Computed values

PBEsol+D3 predicts that AuAlSe₂ (space group P6₃/mmc, hexagonal) has a heat of formation of -0.43 eV atom⁻¹.

rev-vdW-DF2 predicts that Re₄SeTe₇ (space group P3m1, trigonal) has a ρ_calc of 9.394 g/cc, an avg. NN distance rNN of 2.674 Å, a unit-cell parameter a of 3.640 Å, a lattice parameter c of 26.45 Å and an average distance from the Re site to its 6 nearest neighbors of 2.681 Å.

DFT (PBE) predicts that CdHgZn2S4 (space group P3m1) (at 2 GPa) has a calculated band gap Eg of 0.74 eV.

PET-OMAD-S+D3(BJ) (machine-learned potential) gives YSc₄InN₆ (space group Cm, monoclinic) (uniaxial [010] strain of -4.5%) an elastic strain energy of 29.35 meV per atom and an applied uniaxial stress (σ > 0 for tension) of -19.12 GPa.

r2SCAN meta-GGA gives ZrVSi₂ (space group P2₁/m, monoclinic) a mean density of states in a window of roughly ±0.2 eV centred on EF of 0.549 states/eV per atom.

DFT (PBE) predicts that CuAlC₂O₆ (space group R3̄, rhombohedral) has a volume per atom of 9.5 A^3/atom.

DFT-LDA predicts that a sheet of InSe (+3% biaxial strain in its plane) has an ionization energy of 5.62 eV.

PET-MAD-S 1.6 (machine-learned potential) gives SiGa (space group I-4m2) a volume per atom of 16.8 A^3/atom.